Calculated properties

Compound	Symmetry	Functional	Theoretical band gap [eV]
MgO4Y2	Cmce	DD-RSH-CAM	6.94